Calculated properties

When the reaction WCl5 → WCl4* + Cl* at a full inhibitor layer of (dimethylamino)trimethylsilane (bound by SiMe3(NMe2) → SiC5H14N* + ½ H2; 2.0 per nm²) on W(110) (clean surface) (supercell area 1.48 nm², p$_{gas}$ = 10 Pa) is calculated with transition-state theory on r2SCAN+rVV10 (remark: not checked against measurements; from a constrained structure, not a true saddle; the inhibitors move aside, over an unknown barrier; with estimated vibrations), the activation energy of the reaction from the adsorbed state, from the local Arrhenius slope at 400 °C is 0.50 eV, the log10 of the prefactor of the reaction from the adsorbed state in s⁻¹ at 400 °C is 13.2, the common logarithm of the forward reaction rate coefficient (per second, from the adsorbed state) at 400 °C is 9.5 and the log10(r$_{fwd}$ / s⁻¹) per site at 400 °C, reverse reaction neglected is 4.0.

We ran LAK on r2SCAN geometries on an O atom (neighbours Ga at 1.82 Å (which has 4 O), Zn at 1.88 Å (4 O), Zn at 2.14 Å (4 O), In at 2.26 Å (5 O); 2.81 Å from the defect) at an O vacancy holding two H (charge 0; as two H on metals; the missing O was bonded to 2 In and 1 Ga; nearest metals Ga at 1.8 Å, In at 2.3 Å, Zn at 2.8 Å, In at 2.9 Å and Zn at 3.5 Å) in amorphous InGaZnO$_{4}$ cooled from the melt at 270 K/ps (remark: such values missed their lab check; a learned potential made the glass; includes a lasting rearrangement of the glass; the sign means little, as η is near 1) and found that its ¹⁷O C_Q is 2.72 MHz and its electric-field-gradient (EFG) asymmetry η is 0.99.

We ran DFT-r2SCAN on a Zn atom (bonded to 4 O; 3.29 Å from the defect) at an O vacancy holding two H (charge 0; as two H on metals; the missing O was bonded to 2 In and 2 Zn; nearest metals Zn at 2.1 Å, Zn at 2.2 Å, In at 2.2 Å, In at 2.5 Å and Zn at 3.5 Å) in amorphous In-Ga-Zn oxide (In:Ga:Zn = 1:1:2) (remark: such values missed their lab check; a learned potential made the glass; the sign means little, as η is near 1) and found that its nuclear quadrupole coupling constant C_Q of ⁶⁷Zn is -31.3 MHz and its electric-field-gradient (EFG) asymmetry η is 0.97.

We ran DFT-PBEsol on the band of the rock of CH3 bonded to C (mixed with the C-C stretch of CH3 bonded to C; the lower in wavenumber of 2 such; one mode per cell) at the reacting site after the step OH* + EtSH → SEt* + H2O on hydroxylated m-HfO$_{2}$($\bar{1}$11) with 2.3 terminal and 2.3 bridging OH groups per nm² (A$_{cell}$ = 1.3 nm²) (remark: such values missed their lab check in r2SCAN+rVV10; the product may have lower forms) and found that its harmonic vibrational frequency is 955 cm⁻¹.

When gaseous HfCl2(OtBu) (name: (tert-butoxo)dichlorohafnium) is calculated with binary-encounter-Bethe (BEB) theory on Hartree-Fock orbitals with an ωB97M-V threshold (remark: not checked against measurements; Hartree-Fock's electronic state may differ from DFT's), the total electron-impact ionization cross section at 50 eV is 20.1 Å², the total electron-impact ionization cross section at 70 eV is 21.5 Å², the total electron-impact ionization cross section at 100 eV is 21.0 Å², the total electron-impact ionization cross section at 200 eV is 16.7 Å², the total electron-impact ionization cross section at 500 eV is 9.82 Å² and the total electron-impact ionization cross section at 1000 eV is 5.96 Å².

When the reaction Ta(NH3)F5* → Ta(NH3)F4* + F* on N-terminated ε-TaN(10-11) is calculated with RPBE//rev-vdW-DF2, the activation barrier relative to the adsorbed reactant is 0.18 eV.

We ran scalar-relativistic r2SCAN on a neutral B atom interacting with a neutral Kr atom in vacuum (lowest electronic state found, head-on collision, vs. center-of-mass energy) (remark: not checked against measurements) and found that its internuclear separation at closest approach for E = 1000 eV is 0.3645 Å and its internuclear separation at closest approach for E = 3000 eV is 0.2177 Å.

We ran DFT-PBEsol on the 180° (010) wall between ferroelectric domains of Pca21 orthorhombic ZrO$_{2}$ (ε$_{biaxial}$ = +1% in the plane perpendicular to the polar axis, tetragonal pattern preserved, polar layers in register) (remark: not checked against measurements) and found that its areal energy density of the domain wall is 281.5 mJ/m², its coherent domain-wall motion barrier per step, with O kept in its cation tetrahedron is 16.6 mJ/m² and its polarization step across the wall, oxygen staying in its cation tetrahedron is 101.5 μC/cm2.

When a gold substitutional complexed with a hydrogen interstitial in diamond cubic elemental silicon (Fd$\bar{3}$m, No. 227) (charge 0, Cs symmetry, local vibrational mode: the highest of 2, mainly a stretch of Au-H) is calculated with PBEsol at r2SCAN's lattice (remark: the ground state's spin is unsure), the harmonic vibrational frequency (64-site supercell, single k-point) is 1545 cm⁻¹.

When an isolated pair of neutral Fe and Y atoms (lowest electronic state found, classical scattering by the repulsive part of the potential, Fe striking Y at rest, by laboratory energy) is calculated with scalar-relativistic r2SCAN (remark: not checked against measurements), the nuclear stopping power per unit atomic number density at 163 eV is 275 eV Å², the nuclear stopping power per unit atomic number density at 488 eV is 539 eV Å², the nuclear stopping power per unit atomic number density at 1628 eV is 1030 eV Å² and the nuclear stopping power per unit atomic number density at 4884 eV is 1590 eV Å².

When the reaction Mo(N(CH3)2)4* + O* → Mo(CH3NCH2)(N(CH3)2)3* + OH* on Mo(110) precovered with 4.6 O per nm² (lateral cell area: 1.75 nm²) is calculated with RPBE//rev-vdW-DF2, the activation energy E$_{a}$ (reference: reactants adsorbed separately) is 1.41 eV.

We ran DLPNO-CCSD(T)/CBS//B3LYP-D4 plus ωB97M-V/SMD solvation on the silicon nitride wet-etch step in which H2O cleaves the Si-N bond of the model cluster Si(NH$_{2}$)(OH)$_{2}$-NHSiH$_{3}$ in aqueous solution (associative pathway in pure water, 3 extra explicit H2O) (remark: this method missed its lab check) and found that its G$_{rel}$ of the reactant complex (RC) at 25 °C, with the infinitely separated reactants set to zero is 23.8 kJ/mol, its Gibbs activation energy ΔG‡ of TS1 measured from the separate reactants (2 H transfers with formation of the Si-O bond, 25 °C) is 62.2 kJ/mol, its free-energy difference at 25 °C (first intermediate, an adduct, minus separated reactants) is -7.9 kJ/mol, its relative free energy of the second transition structure (H transfer) at 25 °C, with the sum of the isolated reactants set to zero is 40.9 kJ/mol, its Gibbs free energy of the second intermediate (adduct) relative to the separated reactants at 25 °C is 39.8 kJ/mol and its relative free energy ΔG of the adduct INT3 at 25 °C with the separated reactants as reference is 21.8 kJ/mol.

We ran HSE06 on r2SCAN+rVV10 geometries on rutile-phase TiO$_{2}$ containing 1 Mg in place of Ti and 1 vacant O site per 8 formula units (coherent epitaxial (101) film on IrO$_{2}$, most stable of the arrangements tested, P1 structure) (remark: not checked against measurements; for one orientation of the dopants) and found that its calculated E$_{g}$ is 3.8 eV.

When the reaction Hf(NO3)4 → HfN4O11* + O* (in which further bonds part too) on Ru(0001) (clean surface) (slab cell with a surface area of 1.01 nm²) is calculated with rev-vdW-DF2//r2SCAN+rVV10 (remark: not checked against measurements; other bonds change too), the reaction energy from the separated reactants to the adsorbed products is -6.37 eV.

We ran r2SCAN with a full core hole on an O atom (neighbours Zn at 1.94 Å (which has 3 O), Zn at 2.03 Å (4 O), Zn at 2.04 Å (4 O), In at 2.10 Å (5 O); 1.7 Å from the defect) at an O vacancy (charge +2; the missing O was bonded to 1 In and 3 Zn; nearest metals Zn at 2.0 Å, Zn at 2.2 Å, Zn at 2.5 Å, In at 2.6 Å and Zn at 3.4 Å) in indium zinc oxide (amorphous, 1 In per 1 Zn) (remark: such values missed their lab check; a learned potential made the glass) and found that its chemical shift of the O K absorption edge onset vs. the same atom with the defect absent is 0.36 eV and its O K-edge XAS centroid shift vs. the same atom in the defect-free structure is 0.06 eV.

We ran DFT-r2SCAN on diffusion of interstitial molybdenum in TaTiN$_{2}$ (I4$_{1}$/amd, No. 141) (alloy with ordered site occupancies) and found that its q$_{Bader}$(Mo) at the transition state is 0.53 e, its transition-state molybdenum magnetic moment is 0.0 μB, its transition-state relaxation volume is 23.6 Å^3, its shortest Mo-N interatomic distance at the saddle point is 1.96 Å, its shortest Mo-Ti interatomic distance at the saddle point is 2.07 Å and its shortest Mo-Ta interatomic distance at the saddle point is 2.48 Å.